{"compound": "Mg₂Au₃Bi", "space_group": "P4/mmm, no. 123", "system": "(101) slab, 12.7 Å thick film", "method": "HSE06", "remark": "doubtful: it includes the strain energy of another functional's geometry", "γ_surf [J/m^2]": 0.9}
{"compound": "Ta₂Ru₃Al", "space_group": "P4/mmm, no. 123", "system": "(101) slab, 11.8 Å thick film", "method": "r2SCAN", "work function Φ [eV]": 3.7}
{"compound": "Mg₃SeTe₂", "space_group": "Cc, no. 9", "system": "(010) slab, 6.7 Å thick film", "method": "mTASK", "E_vac − E_CBM [eV]": 1.8}
{"compound": "Ge7S2Te5", "space_group": "Cm", "system": "Bi substituting for Te (site 3 of 5), 1 in 15", "method": "vdW-DF", "remark": "doubtful: it includes the strain energy of another functional's geometry", "ΔE_sub [eV]": 1.1}